r²SCAN+rVV10 run on freestanding HfO₂ membrane with (001) faces and 6 cation layers, derived from the antipolar orthorhombic Pbca polymorph, hkl for a 10.0 × 5.2 × 5.0 Å cell, ε_biax = -1.5%, bare (remark: not checked against measurements) finished: mean cation Bader charge QB in cation layer 1 from the surface, averaged over the upper and lower faces = 2.58 e, mean cation Bader charge QB in cation layer 2 from the surface, averaged over the upper and lower faces = 2.64 e, mean cation Bader charge QB in cation layer 3 from the surface, averaged over the upper and lower faces = 2.65 e
r²SCAN+rVV10 run on isolated slab with 2 metal-atom layers built from bulk P42/nmc ZrO₂ in the (001) orientation, hkl relative to a 3.6 Å × 3.6 Å × 5.2 Å cell, unpassivated (remark: not checked against measurements) finished: mean cation Bader charge QB in cation layer 1 from the surface, averaged over the upper and lower faces = 2.60 e